Computed values

When AlCl3 adsorbate on a substrate-free MoS2 monolayer (non-dissociative adsorption, θ = 0.72 nm⁻²) is calculated with HSE06-D3//r2SCAN+rVV10 (remark: not checked against measurements), the adsorption energy (against half a free Al2Cl6 molecule) is -0.38 eV.
We ran r2SCAN + harmonic transition-state theory on regular gallium-oxygen bond near the interface of amorphous Al2O3 on amorphous InGaZn4O7 (0.3 Å into the amorphous InGaZn4O7 from interface 1, total charge 0, reaction: Ga-O + H2 → Ga-H + H-O) (remark: one path at one site in one model; an end point may not be fully relaxed; only H's modes are counted; no tunnelling; not checked against measurements) and found that its kinetic isotope effect on the forward rate, hydrogen over deuterium (at 125 °C) is 2.3 and its kinetic isotope effect on the forward rate, hydrogen over deuterium (at 400 °C) is 2.1.
When the gas-phase reaction HMe-amd → CH3NC(CH3)NH + CH3 (HMe-amd: N,N'-dimethylacetamidine) is calculated with optB88-vdW//PBE0-D3(BJ) (remark: not checked against measurements), the reaction enthalpy at 298 K is 316.2 kJ/mol.
When an N atom (in C4H13AlN; bonded to 3 C and Al) of reacted AlH3(NEtMe2) (split into C4H13AlN (on Cu) and H (on Cu)) on bare Cu(111) (coverage 1.14 per nm²) is calculated with PBEsol ΔSCF on r2SCAN+rVV10 geometries (remark: not checked against measurements; other products may be lower; the hole is probably overscreened in this small cell), the core-level N 1s binding-energy shift (relative to N bonded to 3 C and Al in gaseous AlH3(NEtMe2), after adding the adsorbate-free surface's work function) is -0.31 eV.
We ran r2SCAN-D4//ωB97X-D3(BJ) on the gas-phase dissociative electron attachment e⁻ + Ta(NtBu)(NEt2) → Ta(NEt2)⁻ + NtBu (remark: not checked against measurements) and found that its thermochemical threshold energy at 0 K is 5.58 eV.
We ran PBE0-D3(BJ)//ωB97X-D3(BJ) on gaseous Fe(CO)3 (name: tricarbonyliron) (remark: not checked against measurements; the double hybrid and the other functionals disagree) and found that its vertical electron affinity is 1.06 eV.
When cubic zinc-blende AlN with 8.33% of the cations substituted by In (zero stress, one Al44In4N48 special quasirandom structure (SQS)) is calculated with r²SCAN (remark: not checked against measurements), the energy relative to the wurtzite phase is 50.2 meV per formula unit.
When SiMe3(NMe2) adsorbed on Si(100)-(2×1), with one H on each dimer atom (non-dissociative adsorption, θ = 0.85 nm⁻²) is calculated with rev-vdW-DF2//r2SCAN+rVV10 (remark: not checked against measurements), the adsorption energy (negative if bound) is -0.45 eV.
When the aqueous cleavage of the Ga-As bond of Ga(OH)2(H2O)-AsH2 (a cluster model of GaAs) by acetic acid (3 further explicit waters, etchant at 1 mol/L, a path on which the metal first binds the new group) is calculated with ωB97M-V/C-PCM//B3LYP-D4 (remark: this method missed its lab check; in ωB97M-V/SMD it lies below a neighboring minimum, so is no barrier from that side; includes the metal's uptake of water; the metal may hold too few waters), the Gibbs energy of the third transition state relative to the separated reactants (Ga-As breaks, 25 °C) is 10.4 kJ/mol.
When single-atom P adsorbate on the mixed Al+Co termination of CoAl(110) is calculated with optB88-vdW//rev-vdW-DF2 (remark: the same calculation in rev-vdW-DF2 missed its lab check), the formation energy (against PH3(g) and H2(g)) is -1.51 eV.
When the gas-phase reaction As(vinyl)3 → As(vinyl)2 + vinyl is calculated with PBE0-D3(BJ) (remark: not checked against measurements), the bond dissociation enthalpy at 298 K is 269.8 kJ/mol and the reaction entropy at 298 K and 1 bar is 170 J/(mol K).
We ran RPBE on rescaled rev-vdW-DF2 geometries on substitutional Ti at a site 3.9 Å below the Pd(100) surface (remark: the same calculation in rev-vdW-DF2 missed its lab check on pure metals) and found that its substitution energy (Ti taken from solid Ti, Pd returned to solid Pd) is -3.22 eV.
When the reaction of H3O⁺(aq) with the In2O3 model cluster In(OH)2(H2O)-OIn(OH)2(H2O) that hydrolyzes the In–O bond (3 additional explicit water molecules, 1 M etchant, hydrolysis) is calculated with r2SCAN-D4/SMD//B3LYP-D4 (remark: this method missed its lab check; includes the metal's uptake of water; the metal may hold too few waters; forms with a further bridge, which can be much lower, were left out), the Gibbs energy of the reactant complex relative to the separated reactants (25 °C) is -85.0 kJ/mol, the Gibbs energy of the transition state relative to the separated reactants (In-O breaks, 25 °C) is -37.3 kJ/mol and the Gibbs energy of the product complex relative to the separated reactants (25 °C) is -55.3 kJ/mol.
When an O atom (bonded to 2 In and 1 Zn; to 3 In and 1 Zn without the defect; 2.64 Å from the defect) at interstitial H (charge -1; as H on metal; nearest metals In at 1.8 Å, In at 1.9 Å, Zn at 2.9 Å, In at 3.0 Å and Zn at 3.4 Å) in amorphous indium-zinc oxide (2:1 In:Zn) is calculated with r²SCAN (remark: such values missed their lab check; a learned potential made the glass; usually not the lowest form at this charge), the quadrupole coupling C_Q of ¹⁷O is -2.26 MHz and the field-gradient asymmetry η is 0.23.
We ran r2SCAN+rVV10 on Al_4 cluster on the clean m-HfO2(-111) surface (adsorbed without reacting with the surface) (remark: this method missed its lab check) and found that its energy of the heaped or upright form less the flat-lying form is 0.22 eV.
When La3Pt3Bi4 (#220) (r²SCAN geometry) is calculated with LAK + Boltzmann transport with a constant relaxation time (remark: the same calculation in r2SCAN missed its lab check on Hall coefficients for a constant mean free path; without dispersion, so weakly bound layers or chains may lie too far apart), the ordinary weak-field Hall coefficient at 295 K (negative if electron-like) is -18.4 ×10⁻¹⁰ m³/C.